{"compound": "MgZnSe2", "space_group": "No. 122", "method": "r²SCAN", "volume [Å³ per atom]": 24.5}
{"compound": "Ca2(O2)F2", "space_group": "No. 12", "method": "r2SCAN+rVV10", "shear modulus [GPa]": 46, "Young's modulus [GPa]": 118}
{"compound": "Pmmn RuB2(100) on P-3m1 SrZn2As2(0001), fit 2", "method": "r2SCAN+rVV10 with HSE06 band edges", "remark": "this method failed a lab check: a barrier's change between two metals on one substrate", "electron barrier [eV]": 0.367, "hole barrier [eV]": 0.720}
{"compound": "Zr (0001) [P63/mmc]/In2Ge2O7 (110) [C2/m] Schottky contact", "method": "r2SCAN+rVV10 with HSE06 band edges", "remark": "this method failed a lab check: a barrier's change between two metals on one substrate", "electron barrier [eV]": -0.272, "hole barrier [eV]": 4.15}
{"compound": "Si2N2O (110) [Cmc21] deposited on ZrO2 (110) [Fm-3m]", "method": "r2SCAN+rVV10 with HSE06 band edges", "valence offset (film less substrate) [eV]": 0.464, "conduction offset (film less substrate) [eV]": 2.12}
{"compound": "LiAlGe (110) [F-43m] on CuGaS2 (110) [I-42d]", "method": "r2SCAN+rVV10", "work of separation [J/m²]": 0.937, "shortest distance across [Å]": 2.36, "interface dipole [eV]": -0.997}
{"compound": "Fm-3m NbN(100) on I-42m Zr3GeO8(001)", "method": "r2SCAN+rVV10", "remark": "this method failed a lab check: work of separation", "work of separation [J/m²]": 1.78}
{"compound": "GaAs/In0.25Al0.5Ga0.25As0.1875P0.8125 heterojunction (substrate: In0.25Al0.5Ga0.25As0.1875P0.8125(001))", "method": "HSE06 + spin-orbit coupling", "electron barrier from the first layer into the second [eV]": 0.0490, "hole barrier from the first layer into the second [eV]": 0.684, "theoretical first layer's gap [eV]": 1.36, "theoretical second layer's gap [eV]": 2.09}
{"compound": "Nb3B4 (001) [Immm]/BaTiO3 (11-20) [R3m] Schottky contact", "method": "r2SCAN+rVV10 with HSE06 band edges", "remark": "this method failed a lab check: a barrier's change between two metals on one substrate", "electron barrier [eV]": 0.323, "hole barrier [eV]": 3.34}
{"compound": "ZrCuSiAs", "space_group": "P4/nmm", "system": "(110) surface", "method": "r²SCAN", "work function [eV]": 4.21}
{"compound": "TaC (100) [Fm-3m] on LaScO3 (100) [Pnma]", "method": "r2SCAN+rVV10", "shortest distance across [Å]": 2.02, "interface dipole [eV]": 0.867}
{"compound": "PtCoO2 (0001) [R-3m]/SiO2 (10-11) [P3221] Schottky contact, coincidence cell 2", "method": "r2SCAN+rVV10 with HSE06 band edges", "remark": "this method failed a lab check: a barrier's change between two metals on one substrate", "electron barrier [eV]": 3.64, "hole barrier [eV]": 4.23}
{"compound": "ScSe (100) [Fm-3m] on TaVO5 (100) [Pnma]", "method": "r2SCAN+rVV10", "shortest distance across [Å]": 1.94, "interface dipole [eV]": -2.66}
{"compound": "Pb2ZrTiO6 (110) [I4mm] [perovskite (100)] deposited on XeF2 (101) [I4/mmm]", "method": "r2SCAN+rVV10 with HSE06 band edges", "valence offset (film less substrate) [eV]": 2.81}
{"compound": "Mn3CoSi4", "space_group": "No. 146", "method": "r²SCAN", "theoretical band gap [eV]": 0.00}
{"compound": "F-43m AgI(110) on I-42d CuGaSe2(110)", "method": "r2SCAN+rVV10", "work of separation [J/m²]": 0.301, "shortest distance across [Å]": 2.61, "interface dipole [eV]": 0.0858}